{"compound": "orthorhombic NiRh4Ca2B4", "space_group": "Fmmm", "system": "Zr(Ca), substituted fraction x = 1/8", "method": "HSE", "substitution energy [eV]": 0.64}
{"compound": "trigonal ordered SnS0.75Se0.25Te", "space_group": "P3m1", "system": "Bi(Sn) (site 1 of 4), substituted fraction x = 1/12", "method": "r2SCAN+D3(BJ)", "lattice constant a [Å]": 3.915, "lattice constant c [Å]": 25.52, "mean distance from the doped site to its 6 nearest neighbours [Å]": 2.969, "change in volume per atom [%]": 1.290}
{"compound": "SrTiVO5", "space_group": "C2/c", "method": "PBEsol+DMFT", "largest lasting moment of a d shell in the paramagnet [μB]": 0.927, "largest instantaneous moment of a d shell [μB]": 1.573}
{"compound": "tetragonal PdZrHfMg (110)", "space_group": "P4mm", "system": "11.5 Å thick layer", "method": "GGA-PBEsol", "surface energy [J/m²]": 1.68}